Calculated properties

When the reaction C6H6N* + H* → aniline at a full inhibitor layer of aniline (bound by aniline + OH* → C6H6N* + H2O; 3.3 per nm²) on (0001) facet of hexagonal La₂O₃ bearing 10.0 hydroxyl (OH) groups per square nanometer (1.20 nm² surface unit cell) is calculated with r²SCAN+rVV10 (remark: the slab has a lower form; the surface has many forms, and lower ones may exist), the H–N separation at the saddle point for the bond that forms is 1.23 Å, the O–H separation at the saddle point for the bond that breaks is 1.29 Å, the shorter of the two scissile nitrogen–lanthanum bond distances at the transition state is 2.94 Å, the nitrogen–lanthanum distance in the transition state for the longer of the two such bonds broken in the reaction is 3.04 Å, the C–La separation at the saddle point for the bond that breaks is 3.23 Å and the lower bound on the imaginary frequency of the transition state is 854 cm-1.
We ran r²SCAN+rVV10 on the reaction O-H* + Mo(NtBu)2(NMe2)2 → O-Mo(NtBu)(NHtBu)(NMe2)2* (Mo(NtBu)2(NMe2)2 = bis(tert-butylimido)bis(dimethylamido)molybdenum) on disordered RuO₂ adlayer on Ru(0001) with surface OH coverage of 3.8 per nm² (model of native RuOx on Ru) (1.57 nm² surface unit cell) (remark: a structure isn't fully relaxed; its electronic state is in doubt; one patch of a glass that a learned potential made) and found that its H–N separation at the saddle point for the bond that forms is 1.24 Å, its Mo–O separation at the saddle point for the bond that forms is 2.07 Å, its O–H separation at the saddle point for the bond that breaks is 1.24 Å and its lower bound on the imaginary frequency of the transition state is 975 cm-1.
We ran r²SCAN+rVV10 on the reaction C4H10N* + H2 → BuNH2 + H* at a full inhibitor layer of butylamine (bound by BuNH2 → C4H10N* + ½ H2; 5.6 per nm²) on clean (100) surface of TiN (1.78 nm² surface unit cell) and found that its H–N separation at the saddle point for the bond that forms is 1.57 Å, its H-H distance at the transition state, for a bond that the reaction breaks is 0.87 Å and its lower bound on the imaginary frequency of the transition state is 490 cm-1.